Task: estimate the r²SCAN result for a neutral Fe vacancy in FePd2Ni5 (Pbam) (32-atom cell) (remark: doubtful).
Answer: net spin moment of the cell 27.47 μB

Task: estimate the HSE result for Cd_In in indium gallium nitride (InGa2N3) (Pmn2_1, #31) (site fraction 1/4) (remark: doubtful: it includes the strain energy of another functional's geometry).
Answer: substitution energy 2.8 eV

Task: estimate the HSE result for the (001) face of niobium molybdenum silicide (NbMoSi) (Pnma, #62) (16.1 Å slab) (remark: doubtful: it includes the strain energy of another functional's geometry).
Answer: surface energy 2.7 J/m2

Q: What does r²SCAN+rVV10 give for the (110) face of TiNbMnRu intermetallic (F-43m, #216) (4.3 Å slab) (remark: doubtful)?
A: The net moment is 0.7 μB/atom.

Q: What does HSE give for a neutral Au-on-Y antisite in Y2Au3AgGa4 (P-4m2) (30-atom cell, from the pure elements) (remark: doubtful: it includes the strain energy of another functional's geometry)?
A: The defect formation energy is 3.5 eV.

Task: estimate the r²SCAN result for Na_In in wolframite-type VInO4 (site fraction 1/4).
Answer: lattice constant a 4.729 Å, lattice constant b 5.674 Å, lattice constant c 5.115 Å, mean distance from the doped site to its 6 nearest neighbours 2.464 Å and change in volume per atom 4.040 %

Task: estimate the LDA result for the (010) face of zirconium titanium carbide (Zr2TiC2) (C2/m, #12) (9.3 Å slab).
Answer: density of states within about 0.2 eV of the Fermi level 0.540 states/eV per atom

Task: estimate the r²SCAN+SOC result for Li_Au (7-fold site) in gold tin antimonide (Au3Sn2Sb2) (C2/m, #12) (site fraction 1/12).
Answer: density of states within about 0.4 eV of the Fermi level 0.398 states/eV per atom

Task: estimate the rVV10 result for a two-dimensional crystal of CuSO4 (P2_1/m, #11) (3 monolayers) (remark: not the ground state).
Answer: mean electron mass 4.91 m_e

Task: estimate the optB88-vdW result for Ca4IrCu intermetallic (C2/c, #15).
Answer: density of states within about 0.4 eV of the Fermi level 0.537 states/eV per atom

Task: estimate the MGGAC result for a sheet of CdAt2 (R-3m) (4 layers).
Answer: mean electron mass 0.39 m_e

Task: estimate the HLE17 result for Sb_Se (next to 4 La and 1 Se) in lanthanum selenide (LaSe2) (C2/m, #12) (site fraction 1/16).
Answer: net spin moment of the cell 1 μB and largest spin moment on one atom 0.290 μB

Q: What does MS-PBEl give for Zr_Mo⁰ in C15 Mo2Zr (24-site supercell, μ_Zr at the Zr-rich limit) (remark: doubtful: it includes the strain energy of another functional's geometry)?
A: The defect formation energy is 0.5 eV.

Task: estimate the BEEF-vdW result for ZrSc2Pt3Zn3 intermetallic (Amm2, #38).
Answer: calculated band gap 0.0 eV

Task: estimate the HSE result for Sc4Fe2SiGe3 (Cm, #8).
Answer: calculated band gap 0.0 eV

Task: estimate the HSE result for Cd3SSe2(010) surface (Cc, #9) (19.1 Å slab).
Answer: ionization energy 6.3 eV

Task: estimate the r²SCAN result for a neutral Si vacancy in Pt2GeSi (P21/m) (32-atom cell).
Answer: density of states within about 0.4 eV of the Fermi level 0.244 states/eV per atom

Q: What does SOGGA11 give for Fe_B⁰ (site 1 of 2) in Fe2B2O5 (P-1, #2) (36-atom supercell, elemental reference states) (remark: doubtful: it includes the strain energy of another functional's geometry)?
A: The defect formation energy is 5.3 eV.

Q: What does r²SCAN give for the (001) surface of Sc2NO (C2/c) (4.4 Å film)?
A: The surface energy is 1.4 J/m2.

Q: What does HISS give for a neutral Co vacancy in W3CoB3 (Cmcm) (42-atom cell)?
A: The density of states within about 0.4 eV of the Fermi level is 0.247 states/eV per atom.

Q: What does SOGGA give for Sb5As3Se12 (Pm, #6)?
A: The mean electron mass is 0.30 m_e.

Task: estimate the SevenNet-l3i5 (machine-learned potential) result for the (010) surface of wolframite-type ScNbO4 (P2/c) (11.3 Å film) (remark: doubtful: the cells may differ in a second way, such as a distortion that only some of them made, so their differences needn't come from the stated change).
Answer: surface energy 0.7 J/m2

Task: estimate the HSE03 result for BaSrPt intermetallic (P3m1, #156) (remark: doubtful).
Answer: mean Fermi velocity 4.239 10⁵ m/s

Task: estimate the HSE result for Li2MgSiSe2S2 (C2, #5).
Answer: hole mass (harmonic mean over directions) 1.283 m_e and energy of mixing from MgLi2SiS4 and MgLi2SiSe4 in the I-42m structure 2.922 meV/atom

Task: estimate the GGA-PBEsol result for Pb_Y in tetragonal YSi2 (site fraction 1/10).
Answer: density of states within about 0.4 eV of the Fermi level 0.431 states/eV per atom

Task: estimate the LDA result for the (110) surface of Na5BrI4 (I4/mmm) (12.7 Å film) (remark: doubtful: it includes the strain energy of another functional's geometry).
Answer: surface energy 0.2 J/m2

Task: estimate the PBEsol+SOC result for Fe2P2O7 (C2/m, #12).
Answer: calculated band gap 0.2 eV

Task: estimate the r²SCAN result for the (100) face of vanadium aluminum oxide (VAlO3) (P2_1/m, #11) (9.8 Å slab) (remark: not the ground state).
Answer: calculated band gap 0.8 eV

Task: estimate the r²SCAN result for InScSi2O7 (Imma, #74).
Answer: bulk modulus 264 GPa

Task: estimate the MS1 result for v_Cl⁰ (next to 3 Cd) in a sheet of magnesium cadmium chloride (MgCd2Cl6) (27-site supercell) (remark: doubtful).
Answer: electron affinity 4.7 eV

Q: What does r²SCANh give for a neutral Si vacancy in MgZnSiO4 (C2/m) (28-atom cell)?
A: The calculated widest gap near the Fermi level is 2.595 eV, the calculated gap between filled and empty levels is 0.905 eV, the net spin moment of the cell is 4 μB and the largest spin moment on one atom is 0.861 μB.

Task: estimate the GGA-PBEsol result for v_In⁰ (site 1 of 2) in indium gallium aluminum antimonide (InGaAlSb3) (Pm, #6) (48-atom supercell, elemental reference states) (remark: doubtful).
Answer: defect formation energy 1.5 eV